{"formula": "NbAu6Ga", "sg": "P4/mmm, no. 123", "xc": "DFT (PBEsol)", "theoretical energy gap [eV]": 0.00}
{"formula": "NiCuP2", "sg": "P-3m1", "xc": "DFT (r2SCAN)", "density [g cm⁻³]": 5.766, "average distance from each atom to its closest neighbor [Å]": 2.326, "cell parameter a [Å]": 3.544, "c-axis lattice parameter [Å]": 4.877, "mean bond length between the P site and its 6 nearest neighbours [Å]": 2.388}
{"formula": "Rb2PdF3Cl", "sg": "Amm2, no. 38", "case": "[001]–[010] shear strain: +2.25%", "xc": "ωB97X", "theoretical energy gap [eV]": 9.00}
{"formula": "B31 NiSi", "case": "+4.5% biaxial strain parallel to (001), zero out-of-plane strain", "xc": "DFT (r2SCAN)", "average DOS within approximately ±0.2 eV of the Fermi level [states/eV per atom]": 0.258, "total energy per atom referenced to zero strain [meV per atom]": 58.26, "average in-plane stress (tensile positive) [GPa]": 15.60}